DFT results

[r2SCAN+rVV10] β-ZrF4(100), reaction Zr* + 4 F* + CH3OH(g) → Zr vacancy + ZrF3(OCH3)(g) + HF(g) at a top Zr atom (originally bonded to 6 F), 1.54 nm² cell (remark: this method missed its lab check on which materials etch): ΔE_rxn per atom removed (overall reaction) = 3.83 eV
[scalar-relativistic ωB97M-V] isolated neutral Al–Ti diatomic system, lowest state identified, atoms colliding head-on, vs. initial relative kinetic energy (remark: not checked against measurements): distance of closest approach at 1000 eV = 0.4283 Å, distance of closest approach at 3000 eV = 0.2738 Å
[DFT (LDA)] perovskite cell of 8 BaZrO3 units with 6 of its barium atoms replaced by calcium, one stress-free quasi-random supercell, space group: P42mc, pseudocubic axes: a ≤ b ≤ c, single domain, temperature: 0 K, strain: fixed (remark: not checked against measurements; the perovskite cell's tilts and polarity may come from its cation order; the cell is polar, so this may be a frozen ferroelectric's response): ΔD/(ε0 ΔE) along c between E = ±1 MV/cm = 75.4, c-axis induced polarization at E = 1 MV/cm = 6.59 μC cm⁻², stored energy density ∫E dP from 0 to 1 MV/cm along c = 3.15 J/cm³
[B2GP-PLYP-D3(BJ)//ωB97X-D3(BJ)] gas-phase dissociative ionization e⁻ + Hf(OMe)4(AsH3) → Hf(OMe)3(AsH3)⁺ + OCH3 + 2 e⁻ (remark: not checked against measurements): 0 K thermochemical threshold energy = 9.56 eV
[RPBE//rev-vdW-DF2] N2H4(ad) → 2 NH2(ad) on Ir(111) (NH precoverage: 3.9 nm⁻²), slab cell with a surface area of 1.03 nm² (remark: the layer has a lower arrangement that the search missed; the search may have missed a lower arrangement of the layer): ETS − EIS, with the adsorbed reactant as initial state = 0.59 eV, reverse Ea relative to isolated adsorbed products = 1.16 eV, difference in gas-referenced transition-state energy between the covered and clean surfaces (covered − clean) = 0.69 eV
[ωB97M-V/SMD//B3LYP-D4] aqueous-phase hydrolysis of the In-N linkage by H3O⁺ in the In(OH)2(H2O)-NH2 cluster representing InN, hydrolytic pathway, 1 M etchant, 3 added explicit waters (remark: this method missed its lab check; the change with temperature is unreliable; the metal has fewer neighbors than in many solids, so may react far more easily than its film; the metal may hold too few waters; ωB97M-V's barriers on metals are below measured ones): ΔG‡(80 °C, largest rise from reactants or any earlier minimum) = 47.4 kJ mol⁻¹, log10 k (Eyring, per bond, k in s⁻¹, 80 °C, 1 M etchant) = 5.9, ΔG‡(160 °C, largest rise from reactants or any earlier minimum) = 47.3 kJ mol⁻¹, log10 k (Eyring, per bond, k in s⁻¹, 160 °C, 1 M etchant) = 7.2
[r2SCAN+rVV10] Nb_Pt defect in a free-standing 1T-PtSe2 monolayer (remark: not checked against measurements): formation energy when neutral (from bcc Nb and fcc Pt) = -0.75 eV
[LDA on r2SCAN+rVV10 geometries] a free-standing (011) film of 8 cation layers cut from monoclinic (P21/c) ZrO2, with 1 × (O replaced by NH) on each face per 38 Å² cell (remark: not checked against measurements): surface energy γ (mean of both faces, relative to the crystal and free NH3 and H2O at 0 K) = 2.13 J m⁻², energy measured from bulk monoclinic (P21/c) and reservoirs of free NH3 and H2O at 0 K = 629.2 meV per cation, ΔE per O → NH substitution vs. the bare slab (NH3 in, H2O out, negative if favorable) = 1.034 eV
[DFT (r2SCAN)] amorphous In-Ga-Zn-O (In:Ga:Zn = 4:1:1), O atom (of a hydroxyl; neighbours In at 2.11 Å (which has 5 O), Zn at 2.12 Å (4 O), Zn at 2.42 Å (5 O); H at 0.985 Å; 0.99 Å from the defect) at interstitial H (charge -1; as a hydroxyl; nearest metals Zn at 2.3 Å, Ga at 2.5 Å, In at 2.5 Å, Zn at 2.7 Å and Ga at 2.8 Å) (remark: not checked against measurements; a learned potential made the glass; it may ionize in a larger cell; metals trap two of the electrons, and in HSE06 such forms are almost never as stable as charge +1; without the cell's charged background, about 0.2 eV higher per unit of positive charge; with the core hole its sign may differ): initial-state O 1s core-level binding energy shift relative to the O average in the defect-free film = 0.40 eV, initial-state oxygen 1s core-electron binding energy minus that of the same atom without the defect = 0.10 eV
[RPBE//rev-vdW-DF2] CH2CHC(O)CHCHCHC* + O* -> CH2CHC(O)CHCCHC* + OH* on Rh (111) (remark: not checked against measurements): reaction energy for separately adsorbed reactants and products = 0.42 eV
[RPBE] hexagonal Ag5Ba (No. 191): unit-cell edge length a = 6.0159 Å, cell parameter along the c axis = 4.7154 Å; vs measured: a = 5.71, c = 4.64 Å (D2d)
[DFT (r2SCAN)] amorphous In-Zn mixed oxide with a molar In-to-Zn ratio of 2:1, O atom (bonded to 2 In and 2 Zn; 2.86 Å from the defect) at an O vacancy holding one H (charge +1; as H on metal; the missing O was bonded to 2 In and 2 Zn; nearest metals In at 2.1 Å, Zn at 2.2 Å, Zn at 2.6 Å, In at 2.6 Å and Zn at 3.3 Å) (remark: such values missed their lab check; a learned potential made the glass): C_Q(¹⁷O) = -1.26 MHz, ηQ = 0.81